Calculated properties

nitrogen-doped 3C-SiC (F-43m) with [N_Si] = 7.6×10²⁰ cm⁻³ (1.56% of that sublattice), periodic array of neutral dopants, at the undoped r2SCAN lattice, site symmetry 3m, no spin-orbit coupling by LAK on r2SCAN geometries (remark: not checked against measurements) => theoretical mean energy of the majority-spin N p level in the gap (above the valence band edge) 1.12 eV, theoretical bottom of the majority-spin N p level in the gap (above the valence band edge) 0.94 eV, theoretical top of the majority-spin N p level in the gap (above the valence band edge) 1.20 eV, fractional occupation of the in-gap N p level in the majority spin channel 100 %, share on N of the majority-spin N p level in the gap 36 %
O in place of one Si atom in the top plane of the Si-terminated hexagonal MoSi2(10-11) surface, O relaxes off the site by RPBE on rescaled rev-vdW-DF2 geometries (remark: the same calculation in rev-vdW-DF2 missed its lab check on pure metals; metastable, as the impurity lies lower away from the site) => E_f(O_Si) referenced to H2O(g) − H2(g) and solid Si 0.54 eV, energy of the impurity at this site relative to the same kind of site 4.5 Å deep (negative means more stable here) -2.89 eV
amorphous SiO2 with 4.1 OH/nm², reaction Mo(CO)6 → Mo(CO)5* + CO at a full inhibitor layer of butylphosphonic acid (bound by BuPO3H2 + OH* → PC4H10O3* + H2O; 3.4 per nm²), 1.45 nm² cell by r2SCAN+rVV10 (remark: not checked against measurements; one patch of a glass that a learned potential made; the slab has a lower form) => energy of the adsorbed products relative to the separated reactants 1.60 eV, ΔE_r for non-interacting reactants going to non-interacting products 1.83 eV
the gas-phase oxygen transfer PtCl2(CO) + N2O → PtOCl2(CO) + N2 by ωB97M-V//ωB97X-D3(BJ) (remark: this method missed its lab check on activation energies; strong spin-orbit coupling is left out) => activation enthalpy ΔH‡ at 298 K for the singlet pathway from isolated reactants 106.9 kJ mol⁻¹
clean TiN (100) facet, 1,2-ethanedithiol adsorbed, 1.16 nm² cell, gas at 10 Pa by transition-state theory on optB88-vdW//r2SCAN+rVV10 (remark: not checked against measurements; its electronic state is in doubt) => log10 θ_eq of the intact molecule at 250 °C, neglecting reactions -2.3
fcc Ir (Fm-3m), Al on Ir's site next to a vacancy of Ir, in the lowest form on its migration path by PBEsol (remark: this method missed its lab check) => defect relaxation volume -5.4 Å^3
cyclo[C(CH2CH3)CH2CH2CHCH](ads) on Ni(111) by RPBE//rev-vdW-DF2 (remark: the same calculation in rev-vdW-DF2 missed its lab check) => formation energy relative to CH4(g) and H2(g) 7.71 eV
gas-phase DEA pathway from BH(AsH3) to H plus a B(AsH3)⁻ ion consisting of weakly bound subunits by ωB97M-V//ωB97X-D3(BJ) (remark: not checked against measurements; a ground state's spin is unsure; a species has a lower, rearranged form; the neutral has a lower form) => thermochemical threshold at 0 K 2.67 eV
adsorbate-free Cu(111) surface, ordered monolayer of the carboxylic acid C13H10O2 (R-COOH → RCOO* + ½ H2, R = biphenyl-4-yl), 5.21 molecules per nm², 2 per cell by rev-vdW-DF2 => mean number of adsorbate–substrate bonds 2.5 per molecule, mean bond length between adsorbate O and surface Cu 2.07 Å
tetragonal ScAu2 (I4/mmm) by r2SCAN + Boltzmann transport with electron-phonon scattering (remark: this method missed its lab check on Hall coefficients for a constant mean free path) => normal Hall coefficient at 295 K (low field along a, negative for n-type conduction) -1.69 ×10⁻¹⁰ m³/C, low-field ordinary Hall coeff. (295 K, B ∥ c, n-type negative) 2.88 ×10⁻¹⁰ m³/C, ordinary ⟨R_H⟩ (295 K, B → 0, orientation average) -0.165 ×10⁻¹⁰ m³/C
an isolated pair of neutral Sb and La atoms, lowest electronic state found by scalar-relativistic r2SCAN => highest occupied orbital eigenvalue ε_H at 1.4 Å -2.60 eV, highest occupied orbital eigenvalue ε_H at 1.5 Å -2.75 eV, highest occupied orbital eigenvalue ε_H at 1.6 Å -3.12 eV, highest occupied orbital eigenvalue ε_H at 1.8 Å -2.78 eV, highest occupied orbital eigenvalue ε_H at 2 Å -3.31 eV, highest occupied orbital eigenvalue ε_H at 2.2 Å -3.17 eV
a free-standing (110) film of 7 cation layers cut from rock salt (Fm-3m) GaN, bare by one-shot HSE06 on r2SCAN+rVV10 orbitals and geometries (remark: not checked against measurements; unsure, as the film's gap is nearly or fully closed in r2SCAN+rVV10; it may have no barrier to the lower form; only metastable) => surface energy σ (mean of both faces) 2.11 J m⁻², energy relative to bulk wurtzite (P63mc) 1445.5 meV per cation
bare W(110), Br atom (bonded to 3 W of the surface) of reacted HBr (split into Br (on W) and H (on W)), coverage 0.88 per nm² by r2SCAN ΔSCF on r2SCAN+rVV10 geometries (remark: not checked against measurements; other products may be lower) => Br 3d5/2 core-level shift (CLS) from Br bound to H in gas-phase HBr after conversion to the vacuum scale by adding the adsorbate-free surface's work function -2.58 eV, initial-state term of ΔE_B(Br 3d5/2) relative to Br attached to H in HBr gas, after adding the work function Φ of the adsorbate-free surface 1.43 eV, Br 3d5/2 core-level shift minus its initial-state part, both relative to Br bonded to H in gas-phase HBr and with the adsorbate-free surface work function added -4.01 eV
bixbyite In2O3, copper substitutional on indium (Cu(In)), on the In site with 6 O neighbours at a mean 2.19 Å, net spin 2 μB at charge 0 and 1 μB at charge -1, in a metastable form at charge 0 by DD-r2SCAN => (0/-) acceptor level above the valence band 1.84 eV, (0/-) acceptor level below the conduction band 1.68 eV
gaseous InH2(NH2), name: amidodihydridoindium by CCSD(T)//ωB97X-D3(BJ) (remark: not checked against measurements) => vertical IE 9.28 eV, adiabatic IP 8.63 eV, EA (adiabatic) 0.33 eV, negative-ion vertical detachment energy 1.01 eV
amorphous In-Ga-Zn-O (In:Ga:Zn = 5:1:3), In atom (bonded to 6 O at 2.14 to 2.22 Å), defect-free, quenched sample 1 by LAK on r2SCAN geometries (remark: such values missed their lab check, which had only other elements; a learned potential made the glass) => nuclear quadrupole interaction constant C_Q(¹¹⁵In) 112 MHz
Ge-doped InGaZnO4 (R3m, 11.1% of Ga sites substituted, 1.4×10²¹ cm⁻³), crystal with Ga and Zn in separate layers, periodic array of neutral dopants, at the undoped r2SCAN lattice, no spin-orbit coupling by TASK on r2SCAN geometries (remark: not checked against measurements) => electron–dopant scattering potential (rms matrix element × cell volume) for states 0.73 Å⁻¹ apart and 1.51 eV from the band edge 67 eV Å³
amorphous Al2O3 with 7.2 OH/nm², reaction O-H* + WCl5 → O-WCl4* + HCl at a full inhibitor layer of (dimethylamino)trimethylsilane (bound by SiMe3(NMe2) + H* → SiC3H9* + C2H7N; 2.7 per nm²), less one molecule per cell,, 1.11 nm² cell by r2SCAN+rVV10 (remark: an unconfirmed saddle; one patch of a glass that a learned potential made; the slab has a lower form) => transition-state Bader charge of the reacting O atom -0.96 e, transition-state Bader charge of the reacting H atom 0.45 e, transition-state Bader charge of the reacting W atom 2.37 e, transition-state Bader charge of the reacting Cl atom -0.50 e
otherwise adsorbate-free Ge(001)-2×1 at −1.5% in-plane strain, reaction BH2* → BH* + H* (decomposition of an adsorbed fragment; the group's H moves to a surface Ge atom that is three or more bonds from its site, and its B atom bonds to a surface Ge atom that is two bonds from its site) at the two atoms of one dimer (Ge-BH2 and Ge-H), 2.48 nm² cell by HSE06-D3(BJ)//r2SCAN+rVV10 (remark: r2SCAN+rVV10 missed its lab check on barriers; a state with two lone dangling bonds may have a lower, spin-polarized form; the surface rearranged as it relaxed) => forward activation energy 2.07 eV, barrier for the reverse reaction 1.37 eV
amorphous InGaZnO4, Zn atom (bonded to 4 O and 1 H; to 4 O without the defect; 2.02 Å from the defect) at interstitial H (charge -1; as H on metal; nearest metals In at 1.8 Å, Zn at 2.0 Å, In at 2.2 Å, In at 2.7 Å and Zn at 2.8 Å) by LAK on r2SCAN geometries (remark: such values missed their lab check; a learned potential made the glass; usually not the lowest form at this charge) => nuclear quadrupole coupling constant C_Q of ⁶⁷Zn 24.4 MHz
amorphous In-Ga oxide (In:Ga = 3:1), O atom (bonded to 3 In and 1 Ga; 3.58 Å from the defect) at interstitial H (charge -1; as H on metal; nearest metals In at 1.8 Å, In at 1.9 Å, Ga at 3.1 Å, In at 3.2 Å and In at 3.4 Å) by r2SCAN (remark: such values missed their lab check; a learned potential made the glass; usually not the lowest form at this charge; includes a lasting rearrangement of the glass) => ¹⁷O quadrupole coupling constant (C_Q) -2.64 MHz, EFG asymmetry parameter η 0.78
freestanding ZnO thin film with (10-10) orientation and 6 cation layers derived from the wurtzite structure (P63mc), 2×1 cell, with 1 × (3 O replaced by 2 N) on each face per 34 Å² cell by r2SCAN+rVV10 (remark: not checked against measurements) => surface energy σ (mean of both faces, relative to the crystal and free NH3 and H2O at 0 K) 3.39 J m⁻², energy relative to the bulk wurtzite (P63mc) phase and free NH3 and H2O at 0 K 593.2 meV per cation, reaction energy ΔE of the bare slab with NH3, giving off H2O, per 3 O removed and 2 N incorporated (ΔE < 0 favourable) 4.408 eV, abs. face-to-face vacuum-level offset 0.01 eV, change in ionization potential relative to the bare film (from the bulk VBM, averaged over both surfaces) -0.58 eV
tetragonal Hf3Ir5B2 (P4/mbm), r2SCAN structure by r2SCAN + spin-orbit coupling => ρ₀λ product along a (constant mean free path approximation) 285 ×10⁻¹⁶ Ω m², (ρ₀λ)_c, constant mean free path 5.57 ×10⁻¹⁶ Ω m², ρ×λ figure of merit (constant mean free path, from the isotropic average of the conductivity tensor) 16.1 ×10⁻¹⁶ Ω m²
hydroxylated m-ZrO2(-111) slab carrying 4.5 bridging OH per nm², reaction [C4H8O]H* + Ru(EtCp)2 → [C4H8O]Ru(EtCp)* + EtCpH (Ru(EtCp)2 = bis(ethylcyclopentadienyl)ruthenium) at a full inhibitor layer of butanal (bound by butanal + H* → C4H9O*; 3.0 per nm²), less one molecule per cell,, 1.33 nm² cell, gas at 10 Pa by transition-state theory on ωB97M-V//r2SCAN+rVV10 (remark: not checked against measurements; an unconfirmed saddle; with estimated vibrations) => base-10 logarithm of the unimolecular rate constant from the adsorbed state in s⁻¹ at 250 °C -16.4
diamond cubic Si, interstitial zirconium atom (Zr(i)), net spin 3 μB at charge +1 and 2 μB at charge 0 by HSE06 (remark: the spin is unsure; such values missed their lab check) => FWHM at 0 K of the luminescence from electron capture by a centre of charge +1 0.09 eV, PL band width W(0 K) for hole capture by the 0 state 0.10 eV
an O vacancy near the interface of amorphous Al2O3 on amorphous InGaZn4O7, 3.7 Å into the amorphous InGaZn4O7 from interface 1, at a site bonded to 1 In + 3 Zn by HISS (remark: one site in one model; a metastable level in HSE06; the glass itself may hold the carrier; not converged with the cell's size; a lower structure may be missing; the same calculation in HSE06 missed its lab check) => (+2/+1) charge transition level above the VBM of amorphous InGaZn4O7 3.19 eV
TiN(001)/m-HfO2(010)/TiN(001) stack, model's 33 Hf atoms bonded to seven O in the monoclinic HfO2(010) in a stack by PBEsol on r2SCAN geometries (remark: atoms' shifts narrowly missed their lab check; one small model of the interface; the stack has a lower, rebuilt form; the shift's zero is unsure by a few tenths of an eV; the frozen core made Hf's shifts 21% too large in test molecules) => mean initial-state Hf 4f binding energy relative to its average 3 to 5.5 Å from the metal electrode in (010)-oriented monoclinic HfO2 0.22 eV, Hf 4f ΔBE (initial state, minimum, ref. mean BE in m-HfO2(010) at 3–5.5 Å from the metal) -0.20 eV, maximum initial-state Hf 4f core-level shift relative to the mean line in monoclinic HfO2(010) at 3 to 5.5 Å from the metal 0.56 eV
Al2Ca (Fd-3m), randomly placed Ca vacancies, 5.9 per 100 lattice sites, or 18% of the Ca sites by LDA on PBEsol geometries => DOS at E_F 0.59 states/(eV atom)
an N vacancy near the interface of Si3N4 on the polar faces of Al0.25Ga0.75N, 2.3 Å into the amorphous Si3N4 from interface 2, the N face, (000-1), of Al0.25Ga0.75N against Si3N4, at a site bonded to 3 Si by HISS (remark: one site in one model; one charge is only metastable; the glass itself may hold the carrier; the defect moves or rebonds away from this site; includes a wider rearrangement of the stack; a lower state of another sort isn't counted; not converged with the cell's size; the same calculation in HSE06 missed its lab check) => ε(+3/+2) − E_VBM, Al0.25Ga0.75N 5.11 eV
180° DW parallel to (11-20) in R3c LiNbO3, the Y wall, at +3% biaxial strain across the polar axis by LDA on r2SCAN+rVV10 geometries (remark: not checked against measurements) => areal energy density of the domain wall 98.6 mJ/m², activation energy per unit area for moving the entire domain wall one step 33.4 mJ/m²
an isolated pair of neutral C and Os atoms, lowest electronic state found, relative to the separate atoms by scalar-relativistic ωB97M-V (remark: not checked against measurements) => interatomic potential energy U(r) at r = 0.2 Å 7204.3 eV, interatomic potential energy U(r) at r = 0.25 Å 4406.5 eV, interatomic potential energy U(r) at r = 0.3 Å 2877.4 eV, interatomic potential energy U(r) at r = 0.35 Å 1939.7 eV, interatomic potential energy U(r) at r = 0.4 Å 1340.6 eV, interatomic potential energy U(r) at r = 0.45 Å 951.8 eV
WF3* → WF2* + F* on the Si-terminated tetragonal WSi2(112) surface by rev-vdW-DF2 (remark: this method puts whole depositions too far uphill) => ΔE_r (each adsorbed species calculated separately) -1.34 eV